{"formula": "TiFe4In", "sg": "F-43m", "xc": "r²SCAN", "remark": "doubtful", "bulk modulus B [GPa]": 122}